compound & case & theory & remark & result \\
\hline
bare Ru(0001) & C atom (in C13H17HfO; bonded to H, 2 C and Hf, and to Ru of the surface; one of 2 alike) of reacted Hf(MeCp)2Me(OMe) (split into C13H17HfO (on Ru) and CH3 (on Ru)), coverage 0.63 per nm² & RPBE ΔSCF on r²SCAN+rVV10 geometries & not checked against measurements; other products may be lower & core-level C 1s binding-energy shift (relative to C bonded to H, 2 C and Hf in gaseous Hf(MeCp)2Me(OMe), 1.41, 1.42 and 2.54 Å from its heavy neighbours, after adding the adsorbate-free surface's work function) -0.19 eV \\
O-covered Mo(110) (0.50 ML, threefold sites, 2×1) & C atom (in C5MoO5; bonded to O and Mo, and to 3 Mo of the surface) of reacted Mo(CO)6 (split into C5MoO5 (on Mo and O) and CO (on Mo)), 0.89 nm⁻² coverage & r²SCAN ΔSCF on r²SCAN+rVV10 geometries & not checked against measurements; other products may be lower & core-level C 1s binding-energy shift (relative to C bonded to O and Mo in gaseous hexacarbonylmolybdenum, after adding the adsorbate-free surface's work function) -3.57 eV; initial-state part of the C 1s shift (relative to C bonded to O and Mo in gaseous hexacarbonylmolybdenum, after adding the adsorbate-free surface's work function) -0.04 eV; final-state (screening) part of the C 1s shift (relative to C bonded to O and Mo in gaseous hexacarbonylmolybdenum, after adding the adsorbate-free surface's work function) -3.53 eV \\
α-cristobalite SiO$_{2}$ (101) with silanol number α$_{OH}$ = 4.9 nm⁻² (single silanols) & C atom (in C2F4; bonded to 2 F and C, and to O of the surface) of reacted C2F4 (turned into C2HF4O (with OH from the slab, on Si)), 0.61 nm⁻² coverage & r²SCAN ΔSCF on r²SCAN+rVV10 geometries & not checked against measurements; other products may be lower & core-level C 1s binding-energy shift (relative to C bonded to 2 F and C in gaseous C2F4) 0.62 eV; initial-state part of the C 1s shift (relative to C bonded to 2 F and C in gaseous C2F4) 1.33 eV; final-state (screening) part of the C 1s shift (relative to C bonded to 2 F and C in gaseous C2F4) -0.71 eV \\
amorphous Al2O3 with 7.2 OH per nm² & C atom (bonded to 2 H, N and C; one of 2 alike) of intact adsorbed HNEt2, coverage 0.90 per nm² & r²SCAN ΔSCF on r²SCAN+rVV10 geometries & not checked against measurements; one small patch, and a learned potential made the glass; the surface is metastable, as it has a lower form & core-level C 1s binding-energy shift (relative to C bonded to 2 H, N and C in gaseous HNEt2) 0.28 eV; initial-state part of the C 1s shift (relative to C bonded to 2 H, N and C in gaseous HNEt2) 1.20 eV; final-state (screening) part of the C 1s shift (relative to C bonded to 2 H, N and C in gaseous HNEt2) -0.92 eV \\
clean m-HfO$_{2}$(001) & C atom (bonded to 2 C and O) of intact adsorbed acetylacetone (enol), 0.95 nm⁻² coverage & HSE06 ΔSCF on r²SCAN+rVV10 geometries & not checked against measurements; the surface is metastable, as it has a lower form; at best metastable, as a reacted form is lower; a bond of the surface opens & core-level C 1s binding-energy shift (relative to C bonded to O and 2 C in gaseous Hacac, 1.31, 1.38 and 1.49 Å from its heavy neighbours) -1.10 eV \\
silicon (100) surface in the 2×1 reconstruction with one chlorine atom bonded to each dimer atom & C atom (bonded to 2 H, N and C) of intact adsorbed BuNH2, 0.85 nm⁻² coverage & HSE06 ΔSCF on r²SCAN+rVV10 geometries & not checked against measurements & core-level C 1s binding-energy shift (relative to C bonded to 2 H, N and C in gaseous BuNH2) 0.39 eV \\